Simulation summary

According to transition-state theory on RPBE with r2SCAN+rVV10's prefactor, Bi/Cu(100) (single adatom) (remark: the same calculation in r2SCAN+rVV10 missed its lab check on barriers; the prefactor is assumed, and may be tenfold off) has a rate per path of exchange with a surface atom (25 °C) of 0.0048 s⁻¹, a rate per path of exchange with a surface atom (100 °C) of 4.0 s⁻¹, a rate per path of exchange with a surface atom (250 °C) of 8600 s⁻¹ and a rate per path of exchange with a surface atom (400 °C) of 610000 s⁻¹.

At the transition-state theory on PBEsol level, Ti/W(211) (single adatom) (remark: the same calculation in r2SCAN+rVV10 missed its lab check on barriers; the prefactor is assumed, and may be tenfold off) shows a rate per path of exchange with a surface atom (25 °C) of 8.9e-24 s⁻¹, a rate per path of exchange with a surface atom (100 °C) of 1.3e-16 s⁻¹, a rate per path of exchange with a surface atom (250 °C) of 1.9e-08 s⁻¹ and a rate per path of exchange with a surface atom (400 °C) of 0.00062 s⁻¹.

At the transition-state theory on PBEsol level, an individual Al ad-atom on Al(111) whose topmost layer has one in four atoms replaced by Cr (remark: not checked against measurements; the added element's arrangement is assumed; the prefactor is assumed, and may be tenfold off) shows a rate per path of exchange with a surface atom (25 °C) of 1.4e+08 s⁻¹, a rate per path of exchange with a surface atom (100 °C) of 8e+08 s⁻¹, a rate per path of exchange with a surface atom (250 °C) of 6e+09 s⁻¹ and a rate per path of exchange with a surface atom (400 °C) of 1.8e+10 s⁻¹.

According to transition-state theory on RPBE with r2SCAN+rVV10's prefactor, Ti/Au(100) (single adatom) (remark: the same calculation in r2SCAN+rVV10 missed its lab check on barriers; the adatom is metastable, as it's lower once it enters or rearranges the surface; functionals disagree on its spin; the prefactor is assumed, and may be tenfold off; only a scale, as the barrier is under 3 kT) has a rate per path of exchange with a surface atom (25 °C) of 1.9e+12 s⁻¹, a rate per path of exchange with a surface atom (100 °C) of 2.3e+12 s⁻¹, a rate per path of exchange with a surface atom (250 °C) of 2.8e+12 s⁻¹ and a rate per path of exchange with a surface atom (400 °C) of 3.2e+12 s⁻¹.

At the transition-state theory on RPBE with r2SCAN+rVV10's prefactor level, Ge/Ta(100) (single adatom) (remark: the same calculation in r2SCAN+rVV10 missed its lab check on barriers; the prefactor is assumed, and may be tenfold off) shows a rate per path of exchange with a surface atom (25 °C) of 1.4e-26 s⁻¹, a rate per path of exchange with a surface atom (100 °C) of 8e-19 s⁻¹, a rate per path of exchange with a surface atom (250 °C) of 5.4e-10 s⁻¹ and a rate per path of exchange with a surface atom (400 °C) of 4.2e-05 s⁻¹.